At the PBE+D3(BJ) level, Br1 Cl7 Hf1 Ti1 (P1, triclinic) shows a ⟨d_NN⟩ for Br of 2.619 Å.